First-principles data

monoclinic intermetallic Au8InSn2 (space group C2/m, no. 12) | optPBE-vdW | electronic DOS in a window of about ±0.4 eV centered on the Fermi energy 0.338 states/eV per atom
cubic strontium tantalum ruthenium oxide (Sr2TaRuO6) (space group Fm-3m, no. 225), substitutional Bi impurity at the Ta site (Bi_{Ta}), 1 in 4 | WC | electronic DOS in a window of about ±0.4 eV centered on the Fermi energy 0.303 states/eV per atom | spin polarisation near the Fermi level -55.07 % | total spin moment per cell 5.955 μB | largest on-site spin moment 1.159 μB
Zn15In (space group P-6m2), Sn substituting for Zn (site 3 of 5), 1 in 45 | r2SCAN | electronic DOS in a window of about ±0.4 eV centered on the Fermi energy 0.208 states/eV per atom
tetragonal intermetallic NiCu3 (space group I4/mmm, no. 139) | vdW-DF2 | electronic DOS in a window of about ±0.4 eV centered on the Fermi energy 0.533 states/eV per atom
tetragonal niobium selenide (Nb5Se4) (space group I4/m, no. 87) | PBEsol+U | electronic DOS in a window of about ±0.4 eV centered on the Fermi energy 0.549 states/eV per atom
hexagonal Zr3C2S (space group P6_3/mmc, no. 194) | HSE06 | electronic DOS in a window of about ±0.4 eV centered on the Fermi energy 0.171 states/eV per atom
Fe2Pt3Ni3 (space group I4122), neutral Fe vacancy, 32-atom cell | r2SCAN | electronic DOS in a window of about ±0.4 eV centered on the Fermi energy 0.564 states/eV per atom | spin polarisation near the Fermi level -46.50 % | total spin moment per cell 37.76 μB | largest on-site spin moment 3.432 μB
orthorhombic hafnium tungsten titanium oxide (HfW2TiO8) (space group Immm, no. 71) | HSE06 | electronic DOS in a window of about ±0.4 eV centered on the Fermi energy 0.159 states/eV per atom
Y8P4Se3 (space group C2/m), neutral P vacancy (site 3 of 3), 30-atom cell | r2SCAN | electronic DOS in a window of about ±0.4 eV centered on the Fermi energy 0.402 states/eV per atom
tetragonal calcium nickel silicide (CaNiSi3) (space group I4mm, no. 107) | LDA | electronic DOS in a window of about ±0.4 eV centered on the Fermi energy 0.285 states/eV per atom
orthorhombic In3AlN2P2 (space group Pmm2, no. 25), neutral antisite P on the Al sublattice (P_{Al}), 32-atom cell | HSE06 | electronic DOS in a window of about ±0.4 eV centered on the Fermi energy 0.024 states/eV per atom
rhombohedral Y8Sb3PTe4 (space group R-3m, no. 166), neutral Y vacancy (V_{Y}) (next to 1 P, 2 Sb and 3 Te), 32-atom cell | SOGGA | electronic DOS in a window of about ±0.4 eV centered on the Fermi energy 0.330 states/eV per atom